| formula | system | method | remark | band position (harmonic approximation) [cm^-1] | harmonic wavenumber with deuterium substituted for hydrogen [cm^-1] |
|---|---|---|---|---|---|
| amorphous InGaZnO4 surface with 6.9 OH groups per nm² | band of the O-H stretch of weakly hydrogen-bonded OH bonded to two Zn (one mode per cell) at the reacting site before the step O-SiH3* + H2O → O-SiH2(OH)* + H2 (earlier: SiH3(NiPr2) binds at O-H and loses NiPr2 as HNiPr2), 1.2 nm² cell | r2SCAN+rVV10 | such values missed their lab check in r2SCAN+rVV10; one small patch, and a learned potential made the glass | 3694 | 2689 |